Simulation summary

## CaY2Se4 in P2/m, P substituting for Se (5-fold site), 1 in 16
r²SCAN results
total spin magnetic moment of the cell: 1 μB

## tetragonal lanthanum orthovanadate, Ce dopant on a vanadium site, 1-in-6 replacement
r²SCAN results
remark: doubtful: the cell isn't fully relaxed
total spin magnetic moment of the cell: 1 μB
highest spin magnetic moment among all atomic sites: 0.201 μB